Calculated properties

| Crystal | System | Method | Remark | Domain wall energy [mJ/m²] |
|---|---|---|---|---|
| 180° DW on (21$\bar{3}$0) in wurtzite-type Al$_{0.833}$Y$_{0.167}$N | an IDB* with a kink every 2½ cells, whose step moves those kinks, one random arrangement of 216 sites | HSE06 on r2SCAN+rVV10 geometries | not checked against measurements; a lower form on the path isn't counted | 225 |